At the HISS level, the fluorine-on-oxygen substitutional defect in InGaZnO₄ (amorphous, low density, 4.75 g/cm³) (at an O site with original bond lengths of 1.83 and 1.85 Å (Ga–O) and 1.90 Å (Zn–O)) (remark: a learned potential made the glass; not checked against measurements; one site in one model) shows a ΔE_rxn of O vacancy filling (½F₂ reference, charge 0 → +1, EF = EC, negative when favored) of -4.31 eV and a ΔE_rxn of O vacancy filling (½F₂ reference, charge +2 → +1, EF = EC, negative when favored) of -5.70 eV.